Calculations on an extra Ir atom in organosilicate glass (SiCOH) with one methyl group to three Si (charge +1, mean over cells) with r2SCAN+rVV10 on r2SCAN geometries (remark: not checked against measurements; the glass is a bond-switching model; a saddle is unconfirmed; a lower path may be missing; an electronic state is unsure) yield a barrier to migrate 10 Å from its lowest site of 4.25 eV.

With PBEsol on r2SCAN geometries, we obtain for interstitial Rh in amorphous GeS₂ (q = 0, cell-to-cell mean) (remark: not checked against measurements; a learned potential made the glass; the guest binds to a flaw of the glass in some cells; a lower path may be missing; the glass settles at the lowest site, which raises the barrier) a barrier to migrate 10 Å from its lowest site of 1.99 eV.

With r²SCAN, we obtain for an extra Rh atom in amorphous Al2SiO5 (charge +1, mean over cells) (remark: not checked against measurements; a learned potential made the glass; an electronic state is unsure) a barrier to migrate 10 Å from its lowest site of 1.75 eV.